## Ba<sub>2</sub>CmTaO<sub>6</sub> (space group R-3)
hybrid DFT (HSE06) results
calculated least direct gap: 4.47 eV
calculated band gap with spin-orbit coupling: 3.90 eV

## Sr2CaTi3O9 (space group P4/mmm)
hybrid DFT (HSE06) results
calculated least direct gap: 3.78 eV
calculated band gap with spin-orbit coupling: 3.33 eV

## MgV<sub>3</sub>O<sub>9</sub> (space group C2/c)
hybrid DFT (HSE06) results
calculated least direct gap: 1.17 eV

## LiCuInF<sub>6</sub> (space group P4<sub>2</sub>nm)
hybrid DFT (HSE06) results
calculated least direct gap: 4.47 eV

## TbMoB<sub>4</sub> (space group Pbam)
hybrid DFT (HSE06) results
remark: 4f levels left out
calculated least direct gap: 0.58 eV

## RbBe<sub>2</sub>NpCl<sub>8</sub> (space group R-3)
hybrid DFT (HSE06) results
calculated least direct gap: 3.89 eV

## Li<sub>2</sub>NiSnO<sub>4</sub> (space group I-4m2)
hybrid DFT (HSE06) results
calculated least direct gap: 3.86 eV
calculated band gap with spin-orbit coupling: 3.53 eV

## CsSbP<sub>2</sub>S<sub>7</sub> (space group C2)
hybrid DFT (HSE06) results
calculated least direct gap: 2.93 eV
calculated band gap with spin-orbit coupling: 2.70 eV
calculated least direct gap with spin-orbit coupling: 2.82 eV

## Na<sub>2</sub>CuF<sub>4</sub> (space group P2<sub>1</sub>/c)
r2SCAN+U results
calculated least direct gap: 3.11 eV

## Rb<sub>2</sub>CeBr<sub>4</sub>F<sub>2</sub> (space group C2/m)
hybrid DFT (HSE06) results
calculated least direct gap: 2.40 eV
calculated band gap with spin-orbit coupling: 2.29 eV

## layered LiRhO<sub>2</sub> (space group R-3m)
GW (G₀W₀@r2SCAN) results
calculated least direct gap: 3.16 eV
quasiparticle weight at valence top: 0.73
quasiparticle weight at conduction bottom: 0.75
calculated band gap with spin-orbit coupling: 3.14 eV
calculated least direct gap with spin-orbit coupling: 3.16 eV

## Pb<sub>3</sub>I<sub>4</sub>Br<sub>2</sub> (space group R-3m)
r2SCAN+rVV10 results
calculated least direct gap: 2.54 eV
calculated band gap with spin-orbit coupling: 1.76 eV

## brannerite PuTi<sub>2</sub>O<sub>6</sub>
hybrid DFT (HSE06) results
calculated least direct gap: 3.25 eV

## YSiF<sub>7</sub> (space group P2<sub>1</sub>)
GW (G₀W₀@r2SCAN) results
calculated least direct gap: 12.88 eV
quasiparticle weight at valence top: 0.81
quasiparticle weight at conduction bottom: 0.88
calculated band gap with spin-orbit coupling: 12.81 eV
calculated least direct gap with spin-orbit coupling: 12.87 eV

## Ba<sub>3</sub>LuYS<sub>6</sub> (space group R-3c)
hybrid DFT (HSE06) results
calculated least direct gap: 3.26 eV
calculated band gap with spin-orbit coupling: 3.15 eV

## AgCuCo<sub>2</sub>F<sub>8</sub> (space group Cmmm)
hybrid DFT (HSE06) results
calculated least direct gap: 0.41 eV